Calculations on SrAl2O4 (C2) with r²SCAN yield a hole mass (at 16° from c) of 8.4 m_e, a hole mass (at 16° from the normal to the bc plane) of 11 m_e and a hole mass (along b) of 15 m_e. With r²SCAN, we obtain for LaAlGe (P-6m2) a quadrupole coupling size (Al) of 3.16 MHz, a highest NQR line (Al) of 0.948 MHz, a field gradient Vzz (Ge) of -3.05 ×10²¹ V/m², a field gradient's asymmetry (Ge) of 0.00, a quadrupole coupling size (Ge) of 14.4 MHz and a highest NQR line (Ge) of 2.41 MHz. With r²SCAN shifted to the HSE06 gap, we obtain for Na3SF (Pnma) an onset of direct absorption at 1 per μm of 3.81 eV, a theoretical onset above band gap of 0.16 eV, an onset of direct absorption at 10 per μm of 4.46 eV, a direct absorption at 589 nm of 0.00 per μm and an efficiency of an ideal solar cell 0.5 μm thick by direct absorption of 0.3 %. With r²SCAN, we obtain for MnZn2Al (P4/mmm) a width of hyperbolic range of 0.00 eV and a mean interband ε2 from 800 to 2500 nm of 17. With r²SCAN shifted to the HSE06 gap, we obtain for Zn2GeAs4 (Pnma) a refractive index at 589 nm (along a) of 4.49, a refractive index at 589 nm (along b) of 3.89 and a refractive index at 589 nm (along c) of 4.35. Calculations on C22H26O6S (Amm2) with r²SCAN+rVV10 shifted to the HSE06 gap yield a refractive index at long wavelengths of 1.74, an electronic permittivity of 3.01, a refractive index at 589 nm of 1.79, a birefringence at long wavelengths of 0.148, a birefringence at 589 nm of 0.191 and a Abbe number of 16. Calculations on Cr6CN2 (P-31m) with r²SCAN yield a states at the Fermi level of 0.37 per eV per atom. With r²SCAN+rVV10, we obtain for Y2MgP (R-3m) an interband ε2 (0.5 eV) of 41, an interband ε2 (0.75 eV) of 38, an interband ε2 (1 eV) of 36, an interband ε2 (1.25 eV) of 13, an interband ε2 (1.5 eV) of 6.2 and an interband ε2 (2 eV) of 8.4.